Calculated properties

[GGA-PBEsol] Co9WNbTa (space group R3m, rhombohedral): mass per unit volume = 12.02 g/cm^3, mean nearest-neighbour distance = 2.451 angstrom, a-axis lattice constant = 5.067 angstrom, lattice constant c = 18.42 angstrom, average nearest-neighbor distance around Ta (CN = 12) = 2.547 angstrom, average nearest-neighbor distance around Nb (CN = 12) = 2.543 angstrom